Calculated properties

Calculations on ScHf2Si2 (#127) with HSE (remark: doubtful: it includes the strain energy of another functional's geometry) yield an E_f of -0.8 eV/atom.